First-principles data

[r2SCAN] amorphous InGaZnO4, O atom (bonded to 2 Ga and 1 Zn; 2.74 Å from the defect) at interstitial H (charge -1; as a hydroxyl; nearest metals Ga at 2.2 Å, Ga at 2.5 Å, Ga at 2.7 Å, Zn at 2.8 Å and In at 3.0 Å) (remark: not checked against measurements; a learned potential made the glass; metals trap two of the electrons, and in HSE06 such forms are almost never as stable as charge +1; includes a lasting rearrangement of the glass; without the cell's charged background, about 0.2 eV higher per unit of positive charge; with the core hole its sign may differ): O 1s binding energy shift in the initial-state approximation, relative to the O mean in the pristine film = -0.39 eV, initial-state O 1s core-level shift (CLS) from the same atom's binding energy in the pristine structure = -0.24 eV